Simulation summary

- Fe2TaY [P4/mmm, #123]: r²SCAN magnetisation 0.60 T, spin polarisation at Fermi level -34 %